Computed values

compound & symmetry & case & theory & remark & result & measured \\
\hline
rhombohedral Ag4 Ge1 Sb3 Te8 & R-3m & neutral Ag vacancy (site 2 of 2), 32-atom simulation cell & HISS & - & density of states within about 0.4 eV of the Fermi level 0.280 states/eV per atom & - \\
trigonal Al6 Rh1 Zn2 & P31m & neutral Al vacancy (4-fold site), 27-atom simulation cell & OFR2 & - & density of states within about 0.4 eV of the Fermi level 0.383 states/eV per atom & - \\
MgLaZnIn2 & I-4m2 & neutral Zn vacancy, 25-atom cell & DFT-HSE06 & - & density of states within about 0.4 eV of the Fermi level 0.360 states/eV per atom & - \\
Mg3Au2Zn2 & Cmmm & neutral Au-on-Zn antisite, 28-atom cell & rev-vdW-DF2 & doubtful & density of states within about 0.4 eV of the Fermi level 0.261 states/eV per atom & - \\
orthorhombic La2CoO4 & Cmce & - & DFT-PBEsol & - & density of states within about 0.4 eV of the Fermi level 0.333 states/eV per atom; spin polarisation near the Fermi level -59.31 %; largest spin moment on one atom 1.310 μB & ordered moment 2.9 μB (for Co) \\
rhombohedral As4 P1 Se3 Y8 & R-3m & neutral O interstitial, 32-atom simulation cell & DFT-r2SCAN & - & density of states within about 0.4 eV of the Fermi level 0.224 states/eV per atom & - \\
monoclinic Cu1 Li2 Ni1 O4 & P2/m & - & BLYP & - & density of states within about 0.4 eV of the Fermi level 0.177 states/eV per atom & - \\
Hf2Ni9Al & P4/mmm & - & r2SCAN+rVV10 & - & density of states within about 0.4 eV of the Fermi level 0.622 states/eV per atom & - \\
trigonal C1 N1 Nb1 Zr1 & P3m1 & Zr-site Pb (site 3 of 3), 1 out of 12 & DFT-HSE06 & - & density of states within about 0.4 eV of the Fermi level 0.208 states/eV per atom & - \\
YRh7 & Fm-3m & Pd substituting for Rh (next to 12 Rh), 1 in 28 & revTPSS & - & density of states within about 0.4 eV of the Fermi level 1.005 states/eV per atom & - \\
tetragonal Cu1 Nb2 Ni9 & P4/mmm & Cu-site Co, 1 out of 4 & r2SCAN+rVV10 & - & density of states within about 0.4 eV of the Fermi level 0.578 states/eV per atom; spin polarisation near the Fermi level -21.75 %; net spin moment of the cell 3.748 μB; largest spin moment on one atom 2.180 μB & - \\
orthorhombic Ge1 La1 Pd2 & Pnma & Pd-site Cu, 1 out of 16 & DFT-PBEsol & - & density of states within about 0.4 eV of the Fermi level 0.433 states/eV per atom & - \\
PdGa & P213 & - & DFT-PBEsol & - & density of states within about 0.4 eV of the Fermi level 0.284 states/eV per atom & - \\
hexagonal As2 Mn1 Sc6 & P-62m & neutral H interstitial, 27-atom simulation cell & DFT-PBEsol & - & density of states within about 0.4 eV of the Fermi level 0.868 states/eV per atom & - \\
In4Sn4Bi3Sb & P3m1 & - & DFT-PBEsol & - & density of states within about 0.4 eV of the Fermi level 0.465 states/eV per atom; energy of mixing from InSnSb and InSnBi in the P3m1 structure 2.051 meV/atom & - \\
β-MoB2 & - & Mo-site Ag, 1 out of 8 & r2SCAN+SOC & - & density of states within about 0.4 eV of the Fermi level 0.304 states/eV per atom & - \\
Zr4Ag3AuZn8 & Imm2 & - & DFT-HSE06 & - & density of states within about 0.4 eV of the Fermi level 0.403 states/eV per atom; energy of mixing from ZrAuZn2 and ZrAgZn2 in the Cmcm structure 1.756 meV/atom & - \\
trigonal In3 Mg2 Pd4 & P-3m1 & - & r2SCAN+SOC & - & density of states within about 0.4 eV of the Fermi level 0.355 states/eV per atom & - \\
monoclinic Au1 Bi1 In1 & C2/m & Bi-site As, 1 out of 8 & r2SCAN-L & - & density of states within about 0.4 eV of the Fermi level 0.382 states/eV per atom & - \\
Nb2 Se6 Ti1 & - & sheet & r2SCAN+rVV10 & - & density of states within about 0.4 eV of the Fermi level 0.528 states/eV per atom & - \\
tetragonal Bi8 Cu3 La4 & P-4m2 & neutral Cu vacancy (site 2 of 3), 30-atom simulation cell & DFT-PBEsol & - & density of states within about 0.4 eV of the Fermi level 0.452 states/eV per atom & - \\
triclinic As1 Sn1 Te3 & P-1 & Te-site I (4-fold site), 1 out of 18 & DFT-r2SCAN & - & density of states within about 0.4 eV of the Fermi level 0.352 states/eV per atom & - \\
triclinic S3 Se1 Ta1 W1 & P1 & Ta-site Bi (next to 6 S), 1 out of 4 & HISS & - & density of states within about 0.4 eV of the Fermi level 0.252 states/eV per atom & - \\
tetragonal Co1 Ir1 Si2 Sr2 & P-4m2 & Ir-site Pt, 1 out of 4 & HSE12s & - & density of states within about 0.4 eV of the Fermi level 0.385 states/eV per atom & - \\
hexagonal Bi1 C2 Sn1 Y4 & P-6m2 & neutral C vacancy, 32-atom simulation cell & r2SCAN+D3(BJ) & - & density of states within about 0.4 eV of the Fermi level 0.375 states/eV per atom & - \\
tetragonal Al1 Ga1 Zr4 & P4/mcc & neutral Al vacancy, 24-atom simulation cell & DFT-PBEsol & - & density of states within about 0.4 eV of the Fermi level 1.087 states/eV per atom & - \\
cubic Ag1 Cu4 Dy1 & F-43m & - & SCAN+rVV10 & doubtful & density of states within about 0.4 eV of the Fermi level 1.017 states/eV per atom; spin polarisation near the Fermi level -54.56 % & - \\
Heusler ScCu2Ga & Fm-3m & W substituting for Sc, 1 in 8 & DFT-HSE06 & - & density of states within about 0.4 eV of the Fermi level 0.244 states/eV per atom & - \\
rhombohedral Al1 Bi2 Ga1 & R3m & neutral Bi vacancy (next to 3 Al and 1 Ga), 28-atom simulation cell & DFT-PBEsol & - & density of states within about 0.4 eV of the Fermi level 0.363 states/eV per atom & - \\
monoclinic B2 Ca3 Pd1 Pt6 & C2/m & Pt-site Al, 1 out of 18 & DFT-r2SCAN & - & density of states within about 0.4 eV of the Fermi level 0.284 states/eV per atom & - \\
orthorhombic B1 Pd2 & Pnnm & B-site C, 1 out of 8 & vdW-DF2 & - & density of states within about 0.4 eV of the Fermi level 0.304 states/eV per atom & - \\
MgTa3Fe8 & P3m1 & neutral Ta vacancy (next to 12 Fe, 3 Mg and 1 Ta), 36-atom cell & r2SCAN+rVV10 & - & density of states within about 0.4 eV of the Fermi level 0.775 states/eV per atom; spin polarisation near the Fermi level -6.00 %; net spin moment of the cell 47.58 μB; largest spin moment on one atom 2.578 μB & - \\